Computed values

1. V_Ge near the interface of SiO2 on a strain-relaxed Si0.25Ge0.75(001) substrate, 9.0 Å from interface 2 on the Si0.25Ge0.75 side, at a site with 3 Ge and 1 Si nearest neighbours: HSE (remark: one site in one model; one charge is only metastable; a nearby site is lower; a lower state of another sort isn't counted; not converged with the cell's size; this method missed its lab check) vertical charge transition level above the Si0.25Ge0.75 VBM (charge +1 → 0) -0.04 eV, lattice relaxation energy following the vertical +1 → 0 transition 0.15 eV, vertical charge transition level above the Si0.25Ge0.75 VBM (charge 0 → +1) -0.38 eV, lattice relaxation energy following the vertical 0 → +1 transition 0.20 eV, total mass-weighted displacement, +1/0 6.3 amu^½ Å